DFT results

Calculations on Pd2B (Pnnm) (-2.4% biaxial strain in the (100) plane) with DFT (r2SCAN) yield a largest Pd–ligand distance in the first coordination shell of 2.135 Å and an ε_⊥ (normal to the (100) plane) of 3.506 %.
With DFT (r2SCAN), we obtain for B19 TiPd (Pmma) (+1.2% biaxial strain in the (100) plane) a largest Pd–ligand distance in the first coordination shell of 2.919 Å and an ε_⊥ (normal to the (100) plane) of -1.194 %.